First-principles data

[r2SCAN meta-GGA] CuHgInTe3 (Cm), (010) surface, 4.4 Å film: mean NN distance = 2.605 Å, film thickness t from the outermost nuclear positions = 2.964 Å, smallest interatomic separation = 2.514 Å
[PET-OMat-S (machine-learned potential)] V7Ru (I4/mmm): volume per atom = 13.4 Å³ per atom
[rev-vdW-DF2] β-W(1 1 0), 15.1-Å-thick slab: DOS within ~0.2 eV of E_F = 0.787 states/eV per atom
[DFT (PBEsol)] L12 Ni3Fe (Pm-3m), Si substituting for Ni, 1 out of 24: ΔE_sub = -0.91 eV
[HSE06 hybrid DFT] Zr3ZnN (Cmcm), (110) surface, 9.5 Å film: DOS within ~0.2 eV of E_F = 0.608 states/eV per atom
[HSE06 hybrid DFT] SrMnSb2(1 0 1) (P4/nmm), 12.2-Å-thick slab (remark: not the ground state; doubtful): WF = 4.33 eV
[r2SCAN meta-GGA] WMoGeSi3 (P4/mmm), neutral Ge vacancy, 48-atom cell: DOS within ~0.4 eV of E_F = 0.262 states/eV per atom
[DFT (PBEsol)] RuCoNi (I4mm): compression modulus = 262 GPa
[PBEsol+DMFT] Cs2InCrI6 (Fm-3m) (remark: not the ground state): max. long-lived d moment (PM state) = 3.612 Bohr magnetons, highest instantaneous on-site magnetic moment of the d electrons = 3.778 Bohr magnetons
[DFT (PBEsol)] YbMnSb2 (P4/nmm), neutral Mn-on-Sb antisite defect (4-fold site), 32-atom simulation cell (remark: doubtful: the moment doesn't fit the electron count, so bands are partly filled on this k-mesh): net spin magnetic moment per cell = 3.612 Bohr magnetons, highest spin moment of any atom = 3.348 Bohr magnetons
[PET-OMat-S (machine-learned potential)] CrRu5 (P-62m): volume per atom = 13.5 Å³ per atom
[r2SCAN meta-GGA] BaPdAuGe2 (Cmme): DOS within ~0.4 eV of E_F = 0.483 states/eV per atom
[HSE06 hybrid DFT] InGa2As2Sb (Cm): smallest interatomic separation = 2.464 Å
[SCAN+rVV10] LiCuAl2Se4 (I-42m): calculated energy gap = 1.88 eV
[HSE06 hybrid DFT] SnZrBr6(11-20) (R-3), 10.2-Å-thick slab: calculated energy gap = 2.92 eV
[BEEF-vdW] Sn2PtS3Se3 (P3m1), Ga substituting for Sn (site 1 of 2), doped with 25% gallium (remark: doubtful): net spin magnetic moment per cell = 0.255 Bohr magnetons, highest spin moment of any atom = 0.138 Bohr magnetons
[DFT (PBEsol)] MnCo4Te6 (R-3) (remark: not the ground state): formation energy per atom = -0.13 eV/atom
[r2SCAN meta-GGA] MnFe3(0001) (P63/mmc), 7.8-Å-thick slab: E_surf = 2.01 J/m^2
[DFT-LDA] ordered Rh2ZnSn0.5Si0.5 (P4/mmm), Bi substituting for Sn, 1 out of 4 (remark: doubtful: it includes the strain energy of another functional's geometry): ΔE_sub = 1.68 eV
[HSE06 hybrid DFT] scheelite-type LuVO4, Dy substituting for Lu, 1 out of 4 (remark: doubtful): calculated widest DOS gap near the Fermi level E_F = 4.127 eV, calculated gap between the highest occupied and lowest unoccupied levels = 4.127 eV [measured: undoped LuVO4 (I41/amd): band gap = 3.8 eV (single crystal)]
[HSE06 hybrid DFT] ZrCoGe(0 1 0) (Pnma), 3.9-Å-thick slab (remark: doubtful): calculated lowest direct band-gap energy E_dir = 0.364 eV
[DFT-LDA] IrAl3 (P63/mmc), As substituting for Ir, 25% As: DOS within ~0.4 eV of E_F = 0.263 states/eV per atom
[EAM (force field)] Ta2Pt (I4/mmm) (remark: doubtful: it relaxed to a cell whose proportions differ from the given one's by over 8%): volume per atom = 16.8 Å³ per atom
[HSE06 hybrid DFT] NbPd12Sn3 (P4/mmm), Ge substituting for Sn (site 2 of 2), 1 out of 6 (remark: doubtful: it includes the strain energy of another functional's geometry): ΔE_sub = 0.72 eV
[r2SCAN-L] ordered Hf0.5Zr2.5Ru2 (P4/mmm), Pt substituting for Ru (site 1 of 2), doped with 12.5% platinum: DOS within ~0.4 eV of E_F = 0.652 states/eV per atom
[r2SCAN meta-GGA] Ca3Ag2AuPSb2 (Amm2) (remark: doubtful: the cell and its end members may not have kept one structure): mixing energy relative to Ca3Ag3PSb2 and Ca3Au3PSb2 in the P-62m structure = -1.890 meV atom⁻¹
[MACE-MPA-0 (machine-learned potential)] Ru2ZnO6 (P42/mnm), (001) surface, 9.1 Å film: E_surf = 1.09 J/m^2
[HSE06 hybrid DFT] Cu3AsSSe3 (Cm), Ge substituting for As, 1 out of 4: DOS within ~0.4 eV of E_F = 0.271 states/eV per atom
[r2SCAN meta-GGA] ordered Mg0.5Hg0.5S (P1), Cd substituting for Mg (site 1 of 2), 1 out of 8: ΔE_sub = 1.69 eV
[HSE06 hybrid DFT] NiBi2(1 1 0) (Pa-3), 4.6-Å-thick slab (remark: doubtful: it includes the strain energy of another functional's geometry): E_surf = 0.33 J/m^2
[HSE06 hybrid DFT] Zr6C2N(1 0 1) (P42/mnm), 9.5-Å-thick slab: calculated energy gap = 0.00 eV
[HSE06 hybrid DFT] Li2PbMnCl6 (R-3): magnetic moment = 0.50 μB per atom